Computed values

| crystal | space group | case | functional | remark | result |
|---|---|---|---|---|---|
| Cu₂GeTeSe₂ | Cmc2₁ | - | AM05 | - | computed energy band gap 0.00 eV |
| Nb₂CuZn₃ | P6₃/mmc | - | r2SCAN+rVV10 | - | DOS within ~0.4 eV of E_F 0.802 states/eV per atom |
| NaCu₄Se₄ | P3̄m1 | - | DFT-r2SCAN | - | volume 19.4 Å3/atom |
| PbSn₃S₄ | Pm | neutral Pb interstitial, 32-atom simulation cell, with respect to the elemental phases | PET-OMAD-S (machine-learned potential) | doubtful: it includes the strain energy of another functional's geometry | defect formation enthalpy ΔH_f 2.05 eV |
| Sc₂Pt₅Ge | Pbam | - | DFT-PBEsol | - | DOS within ~0.4 eV of E_F 0.554 states/eV per atom; polycrystalline shear modulus in the Voigt-Reuss-Hill approximation 23.95 GPa; Young's modulus (Voigt–Reuss–Hill average) 69.05 GPa; ν_H 0.441 |
| Mg₄LaGa₃ | P4/mmm | neutral Ga vacancy (9-fold site), 32-atom simulation cell | DFT-HSE06 | - | DOS within ~0.4 eV of E_F 0.321 states/eV per atom |
| CoO | P6₃mc | (101̄0) facet, slab thickness = 4.7 Å | DFT-HSE06 | not the ground state | net magnetization 1.50 μB/atom |
| LaYO₂Te | I4mm | (100) facet, slab thickness = 4.0 Å | MACE-MPA-0 (machine-learned potential) | - | surface energy 0.62 J m⁻² |
| ScTiCo2 | Fm-3m | - | DFT-r2SCAN | doubtful | net magnetization 0.26 μB/atom |
| Ru3Rh4Co7 | P3m1 | - | optB88-vdW | - | DOS within ~0.4 eV of E_F 1.191 states/eV per atom; spin polarization near the Fermi level -11.24 %; largest single-site spin moment (m_max) 1.646 Bohr magnetons |
| CaMg₂Au₂ | I4/mmm | In dopant on a Mg site, 1 of 10 replaced | DFT-PBEsol | - | ΔE_sub 0.15 eV |
| RhZn₂Ga | P6₃/mmc | (0001) facet, slab thickness = 7.9 Å | TM | doubtful: it includes the strain energy of another functional's geometry | surface energy 1.41 J m⁻² |
| SmCo2Ge2 | I4/mmm | (101) surface, 7.3 Å film | PBEsol+DMFT | - | maximum dynamically screened moment of a d shell in the paramagnetic state 0.248 Bohr magnetons; largest instantaneous d-electron local moment 1.416 Bohr magnetons; mass enhancement m*/m 1.303 |
| BaInSb | Pnma | - | mBEEF | doubtful: it includes the strain energy of another functional's geometry | ΔE_f -0.86 eV/atom |
| SiO₂ | P1 | Mg dopant on a Si site (site 2 of 4), 1 of 8 replaced | TASK | - | total magnetization of the cell 2 Bohr magnetons; largest single-site spin moment (m_max) 0.641 Bohr magnetons; optical transition energy (median) 2.814 eV |
| Sr₂Cu₄Ga₃Sn | P4̄m2 | Pd dopant on a Cu site (site 3 of 3), dopant: Pd, 6.25% | DFT-PBEsol | - | DOS within ~0.4 eV of E_F 0.459 states/eV per atom |